| formula | system | functional | remark | O K-edge absorption intensity at the top of peak 1 of 4 (as a cross section) [Mb] | O K-edge XANES peak height (absolute cross section, 2nd of 4 peaks) [Mb] | O K-edge XAS peak height (absolute cross section, 3rd of 4 peaks) [Mb] | O K-edge NEXAFS peak height (absolute cross section, 4th of 4 peaks) [Mb] |
|---|---|---|---|---|---|---|---|
| a-InGaZnO4 obtained at a quenching rate of 3 K ps⁻¹ | O atom (neighbours Zn at 1.97 Å (which has 4 O), In at 2.10 Å (6 O), In at 2.27 Å (5 O), In at 2.45 Å (6 O)), sample 8, generated by quenching, no defect introduced, smeared by 1 eV, energy axis anchored to the peak position measured for ZnO | LAK with a full core hole on r2SCAN geometries | not checked against measurements; a learned potential made the glass | 0.95 | 0.80 | 0.40 | 0.33 |